DFT results

CuAg5Al9 (C2, no. 5) was studied in EAM (force field) (remark: doubtful: it relaxed to a cell whose proportions differ from the given one's by over 8%), where its V/N equals 16.4 Å³/atom.

NiGaSnSiO6 (R3) was studied in r²SCAN, where its V/N equals 9.9 Å³/atom.

Within PBEsol, LaScV2O8 (I-4m2, no. 119) is found to have a V/N of 13.3 Å³/atom.

Within PBEsol, La8As4SbP3 (I4/mmm, no. 139) is found to have a V/N of 28.4 Å³/atom.